{"formula": "trigonal HfZr₃Sb₂P₂", "sg": "P3m1", "case": "(112̄0) surface, film 3.8 angstroms in thickness", "xc": "DFT-HSE06", "theoretical E_gap [eV]": 0.00}
{"formula": "tetragonal Pd₄Ag₅", "sg": "I4/mmm", "xc": "DFT-HSE06", "theoretical E_gap [eV]": 0.00}